DFT results

formula  symmetry  method  mass density [g/cm3]  decomposition energy ΔEd (compound minus competing phases) [meV atom⁻¹]  cohesive energy [eV/atom]  electronic density of states at the Fermi level N(EF) [per eV per atom]
SrAgBi  No. 194  r²SCAN+rVV10  7.58  -33  3.27  0.01
Na4AgPbBi2  Pm  r²SCAN+rVV10  5.94  44  2.29  0.18
YRh2B2  I4/mmm  DFT (PBE)  7.62  44  6.30  0.27
Al5Si5C5N4  No. 156  DFT (r2SCAN)  3.13  89  5.94  0.06